rev-vdW-DF2 predicts that the band of the bend of OH bonded to Si (mixed with the antisymmetric Si-O stretch of OH bonded to Si; the 3rd highest in wavenumber of 3 such; one mode per cell) at the reacting site after the step (O)2Hf(NEtMe)2* + H2O → (O)2Hf(NEtMe)(OH)* + HNEtMe (earlier: Hf(NEtMe)4 binds at O-H and loses NEtMe as HNEtMe, then the grafted group loses NEtMe as HNEtMe to another O-H) on amorphous SiO2 surface with 4.1 OH groups per nm² (slab model with a cell area of 1.5 nm²) (remark: not checked against measurements; one small patch, and a learned potential made the glass; the product may have lower forms) has an absolute IR intensity A per cell (E-field perpendicular to the surface) of 0.7 km/mol.